AsGaIn<sub>2</sub>P<sub>2</sub> (space group Imm2), biaxial ε<sub>∥</sub> = +0.75%, (001) plane by PBE → E(ε) − E(0) 0.750 meV/atom, mean in-plane stress σ<sub>∥</sub> (positive = tensile) 0.656 GPa
hexagonal cesium magnesium chloride, biaxial ε<sub>∥</sub> = -1.5%, (0001) plane by PET-OMAD-S (machine-learned potential) → E(ε) − E(0) 1.527 meV/atom, mean in-plane stress σ<sub>∥</sub> (positive = tensile) -0.621 GPa